Q: What does r²SCAN give for Hg2Pd2O7 in Fd-3m?
A: The volume is 11.9 Å³/atom.

Q: What does r2SCAN+rVV10 give for Cd30SnSe22S10(1 0 0) in Cm (remark: may be polar)?
A: The surface energy is 0.54 J/m2.